First-principles data

Compound; Case; Method; Remark; γ_surf [J/m2]
t-HfO₂(100) surface; 3.6 Å film; PW91; doubtful: it includes the strain energy of another functional's geometry; 0.98